Computed values

Calculations on Hg substituting for Ga (next to 1 Ga and 3 Se) in InGa3Te2Se2 (P3m1) (1 in 12) with PBE+D3(BJ) yield an a-axis lattice constant of 4.019 Å, a c of 16.38 Å, a mean dopant-site bond length (CN = 4) of 2.675 Å and a per-atom volume change ΔV/V0 of -0.111 %.